tetragonal strontium tantalum chloride (SrTa$_2$Cl$_{12}$) (space group I$\bar{4}$2d), no spin / r²SCAN+rVV10 / bulk modulus: 8 GPa
orthorhombic chromium aluminum boride (Cr$_8$Al$_3$B$_6$) (space group Cmmm) / r2SCAN / bulk modulus: 202 GPa
chalcopyrite zinc silicon arsenide (space group I$\bar{4}$2d) / r2SCAN / bulk modulus: 77 GPa
orthorhombic C1 Er1 Re2 Si1 (space group Cmcm) / r2SCAN / bulk modulus: 223 GPa
tetragonal magnesium beryllium fluoride (MgBeF$_4$) (space group I4$_1$/a) / r2SCAN / bulk modulus: 100 GPa
trigonal Li$_2$SiF$_6$ (lithium fluorosilicate) (space group P$\bar{3}$1m), no spin / r2SCAN / bulk modulus: 72 GPa
TmScO3 (space group Pnma) / r2SCAN / bulk modulus: 183 GPa
AcTaO4 (space group C2/c) / r2SCAN / bulk modulus: 104 GPa
rhombohedral mercury hafnium oxide (HgHfO$_3$) (space group R$\bar{3}$c) / r2SCAN / bulk modulus: 190 GPa
orthorhombic calcium magnesium copper arsenide (CaMgCu$_2$As$_2$) (space group Pnnm) / r2SCAN / bulk modulus: 72 GPa
rhombohedral H3 K1 Se10 Si4 (space group R3) / r²SCAN+rVV10 / bulk modulus: 11 GPa
rhombohedral AgTaO$_3$ (silver tantalate) (space group R$\bar{3}$c) / r2SCAN / bulk modulus: 182 GPa